{"formula": "Li14MnCuO9", "sg": "P3", "xc": "HSE12s", "remark": "doubtful: it includes the strain energy of another functional's geometry", "energy of mixing from Li14Mn2O9 and Li14Cu2O9 in the P-3 structure [meV/atom]": 16.01}